First-principles data

* BHOC(CH3)(CHC(CH3)(O)) adsorbed on Ir(111): rev-vdW-DF2 (remark: some starts fell apart, so it may be short-lived) minimum adsorbate–surface B–Ir distance 2.08 Å, minimum adsorbate–surface C–Ir distance 2.10 Å, minimum adsorbate–surface O–Ir distance 2.13 Å, B–H bond distance in the adsorbate 1.21 Å, B–O bond distance in the adsorbate 1.36 Å, max. O-C bond length (adsorbate) 1.44 Å